## silicon at the coincidence-lattice interface of iridium (111) with the (0001) face of β-phase Si3N4, solute at the most compressed of the Ir sites, 1.60 nm² of interface per solute, matching 25:3 surface unit cells, rotated 30°, Si3N4 at 3.2% and 3.2% strain
r²SCAN results
remark: not checked against measurements; an idealized interface, with no sites tried inside the Si3N4
energy of the segregated solute minus that of the solute on a substitutional site in bulk Ir: -0.55 eV

## EtCOOH adsorbed on β-Si3N4(0001) with 6.0 F and 6.0 NH per nm², molecular adsorption, coverage 0.67 nm⁻²
r2SCAN+rVV10 results
shortest H···F hydrogen-bond distance (adsorbate O-H donor): 1.86 Å
largest Δd(C-O) on adsorption: -0.019 Å

## vacancy on the O sublattice at the 180° ferroelectric domain wall on (010) in polar orthorhombic (Pca2₁) HfO2, with the tetragonal pattern reversed and the polar layers in register, which is locally Pbca, at +1% biaxial strain across the polar axis, charge 0, defect at (0.25, 0.75, 0.25) of the non-polar parent's cell, 3-fold O site, one defect per 53 Å² of wall
r2SCAN+rVV10 results
remark: not checked against measurements
domain-wall binding energy of the defect (positive = bound): 0.011 eV
absolute difference in defect energy between the two domains: 0.000 eV

## melt-quenched amorphous InGaZnO4 (quench rate 270 K/ps), Zn atom (bonded to 3 O; 2.96 Å from the defect) at interstitial H (charge -1; as a hydroxyl; nearest metals Ga at 2.5 Å, In at 2.7 Å, Zn at 3.0 Å, In at 3.4 Å and In at 3.5 Å)
HSE06 on r2SCAN geometries results
remark: such values missed their lab check; a learned potential made the glass; it may ionize in a larger cell; metals trap two of the electrons, and in HSE06 such forms are almost never as stable as charge +1
⁶⁷Zn quadrupole coupling constant (C_Q): 50.2 MHz

## a free-standing (001) film of 6 cation layers cut from tetragonal (P42/nmc) ZrO2, indexed on a 3.6 × 3.6 × 5.2 Å cell, at +3% biaxial strain, bare, held to its symmetry
r2SCAN+rVV10 results
remark: not checked against measurements; keeps its phase only while its symmetry is held
effective coordination number (ECN) in cation layer 1 from the surface, top and bottom averaged: 4.5
effective coordination number (ECN) in cation layer 2 from the surface, top and bottom averaged: 5.5
effective coordination number (ECN) in cation layer 3 from the surface, top and bottom averaged: 6.0

## the transition state for diffusion of H into the W(110) surface, 1.8 H atoms/nm², between its most stable site up to 2.15 Å deep and that 2.15 to 4.3 Å deep
rev-vdW-DF2 results
lower of the two H vibrational frequencies perpendicular to the path (host atoms fixed): 1496 1/cm
vibrational wavenumber of H in the frozen host (upper of two modes normal to the path): 2084 1/cm

## gas-phase dissociative electron attachment e⁻ + Se(NMe2)(OH) → Se(OH)⁻ + NMe2
ωB97M-V//ωB97X-D3(BJ) results
remark: not checked against measurements
thermochemical threshold at 0 K: 0.50 eV

## 3C-SiC (space group F-43m, cubic), Li substitutional on C
DD-RSH-CAM results
nearest-neighbor Li-C distance (charge state 0): 1.93 Å
Li off-site displacement, q = 0: 1.65 Å
nearest-neighbor Li-C distance (charge state -1): 2.01 Å
Li off-site displacement, q = -1: 1.48 Å